Calculated properties

Ga$_{3}$PdLaGe [No. 107]
functional: r2SCAN
shear modulus: 35.2 GPa
Young's modulus: 92.1 GPa
Poisson ratio: 0.31
density: 7.23 g/cm³
hydrostatic bulk modulus: 79.1 GPa
universal anisotropy index: 0.41

sodium manganese(III) oxide [No. 59]
functional: r2SCAN+U
shear modulus: 70.6 GPa
Young's modulus: 173 GPa
Poisson ratio: 0.22
density: 4.23 g/cm³
hydrostatic bulk modulus: 95.8 GPa
universal anisotropy index: 0.74
experimental value: density = 4.2 g/cm³ (β)

C$_{12}$H$_{11}$N$_{3}$ [No. 4]
functional: r2SCAN+rVV10
shear modulus: 4.9 GPa
Young's modulus: 13.1 GPa
Poisson ratio: 0.33
density: 1.35 g/cm³
hydrostatic bulk modulus: 11.9 GPa
universal anisotropy index: 7.2

Ni$_{2}$NbS$_{3}$ [No. 11]
functional: r2SCAN+rVV10
shear modulus: 26.7 GPa
Young's modulus: 67.9 GPa
Poisson ratio: 0.27
density: 4.98 g/cm³
hydrostatic bulk modulus: 36.2 GPa
universal anisotropy index: 5.5